rev-vdW-DF2 run on bare Mo(110), band of the bend of CH bonded to two C and Ru (the 5th highest in wavenumber of 6 such; 2 modes per cell) at the reacting site after the step RuCp2 → Ru(C5H5)* + C5H5*, 1.1 nm² cell (remark: not checked against measurements; the product may have lower forms) finished: IR intensity per cell with the field normal to the surface = 0.0 km/mol
rev-vdW-DF2 run on hydroxylated m-HfO2(-111) with 2.3 terminal and 2.3 bridging OH groups per nm², band of the symmetric C-F stretch of CF bonded to C and two F (mixed with the skeletal bend at C bonded to C and two O; C-C stretch of C bonded to C and two O; one mode per cell) at the reacting site after the step OH* + CF3COOH → O2CCF3* + H2O, simulation cell of 1.3 nm² (remark: not checked against measurements; the product may have lower forms) finished: IR intensity per cell with the field normal to the surface = 16 km/mol
r²SCAN+rVV10 run on OH-terminated α-cristobalite SiO2(101) with 4.9 single Si-OH groups per nm², band of the Si-O stretch of OH bonded to Si (mixed with the bend of OH bonded to Si; motion of the slab's own bonds; 5 modes per cell) at the reacting site before the step O-H* + Hf(MeCp)2Me(OMe) → O-Hf(MeCp)2(OMe)* + CH4, simulation cell of 1.6 nm² (remark: not checked against measurements) finished: IR intensity per cell with the field normal to the surface = 370 km/mol
PBEsol run on H-terminated Si(100)-(2×1) (one H per dimer atom), band of the antisymmetric stretch of H bonded to two B (the lower in wavenumber of 2 such; one mode per cell) at the reacting site after the step Si-H* + B2H6 → Si-B2H5* + H2, simulation cell of 1.2 nm² (remark: not checked against measurements; the product may have lower forms) finished: IR intensity per cell with the field normal to the surface = 36 km/mol
r²SCAN+rVV10 run on β-Si3N4(10-10) with surface densities of 4.5 nm⁻² for NH2 and 4.5 nm⁻² for NH, band of the symmetric N-C stretch of CH3 bonded to N (3 modes per cell) at the reacting site after the step N-H* + Hf(NMe2)4 → N-Hf(NMe2)3* + HNMe2, simulation cell of 1.3 nm² (remark: not checked against measurements; the product may have lower forms) finished: IR intensity per cell with the field normal to the surface = 50 km/mol
rev-vdW-DF2 run on amorphous InGaZnO4 with 6.9 OH/nm², band of the bend of OH bonded to two Zn (one mode per cell) at the reacting site before the step O-HfCl3* + H2O → O-HfCl2(OH)* + HCl (earlier: HfCl4 binds at O-H and loses Cl as HCl), simulation cell of 1.2 nm² (remark: not checked against measurements; one small patch, and a learned potential made the glass; other bonds also changed, which the equation doesn't show) finished: IR intensity per cell with the field normal to the surface = 5.3 km/mol
PBEsol run on Ru(0001), with a quarter layer of O in hcp hollows (2×2), band of the antisymmetric C-H stretch of CH3 bonded to Pt (6 modes per cell) at the reacting site after the step Pt(MeCp)Me3 → C9H15Pt* + H* (Pt(MeCp)Me3 dissociates at a C-H bond of the ring's methyl), simulation cell of 1.0 nm² (remark: not checked against measurements; the product may have lower forms) finished: IR intensity per cell with the field normal to the surface = 33 km/mol
PBEsol run on hydroxylated hexagonal La2O3(0001), with 10.0 OH per nm², band of the Hf-O stretch of O bonded to Hf and three La (mixed with the skeletal bend at La bonded to eight O; one mode per cell) at the reacting site after the step O-HfCl3* + H2O → O-HfCl2(OH)* + HCl (earlier: HfCl4 binds at O-H and loses Cl as HCl), 1.2 nm² cell (remark: not checked against measurements; one of several forms of this termination; the product may have lower forms) finished: IR intensity per cell with the field normal to the surface = 4.1 km/mol
rev-vdW-DF2 run on hydroxylated α-Al2O3(0001) slab bearing 15.3 bridging OH per square nanometer of surface, band of the O-H stretch of hydrogen-bonded OH bonded to two Al (the lower in wavenumber of 2 such; one mode per cell) at the reacting site after the step O-H* + SiPh(OMe)3 → O-SiPh(OMe)2* + MeOH, simulation cell of 1.4 nm² (remark: not checked against measurements; the product may have lower forms) finished: IR intensity per cell with the field normal to the surface = 200 km/mol